Calculated properties

| crystal | space group | case | theory | lowest zone-center optical phonon frequency (negative if imaginary) [cm^-1] |
|---|---|---|---|---|
| ZnMnSn | #129 | constrained to the MgMnSn lattice | PBEsol | 74.97 |
| Cs2Na2HgSb2 | #166 | - | r²SCAN | 19.97 |